Computed values

## HfTiSe2Te2 [P2/m]
MACE-MPA-0 (machine-learned potential) results
bulk modulus K: 11 GPa

## tetragonal CoPtPdNi [P4mm, #99]
EAM (force field) results
bulk modulus K: 196 GPa

## isoferroplatinum (Pt<sub>3</sub>Fe)
SevenNet-l3i5 (machine-learned potential) results
remark: not the ground state
bulk modulus K: 302 GPa

## tetragonal Cd<sub>3</sub>S<sub>2</sub>Se [I-4m2, #119]
PBE+D3(BJ) results
bulk modulus K: 56 GPa